First-principles data

GeNi2 [P-62m], neutral V_Ge center (site 1 of 2), calculated in a cell of 27 atoms; optB88-vdW; density of states within about 0.4 eV of the Fermi energy 0.732 states/eV per atom